First-principles data

| Crystal | Space group | Method | Film k at 365 nm | Film refractive index at 365 nm |
|---|---|---|---|---|
| In3SeS3 | I-43m, #217 | r²SCAN, with independent particles | 1.21 | 3.62 |
| Ca9In3O2 | P-3m1 | r²SCAN, with independent particles | 1.73 | 1.56 |
| GaAlBi2 | I-42d | r²SCAN+rVV10, with independent particles | 2.78 | 4.09 |
| RhVO4 | Cc | r²SCAN+U with the gap of HSE06, with independent particles | 1.88 | 2.82 |
| HfTa7Ge8As7Se | Pm | r²SCAN, with independent particles | 2.65 | 3.94 |
| Ir3Ga4Al | P-4n2 | r²SCAN, with independent particles | 2.46 | 3.67 |
| CuBiSe2 | Pnma, #62 | r²SCAN with the gap of HSE06, with independent particles | 2.14 | 3.00 |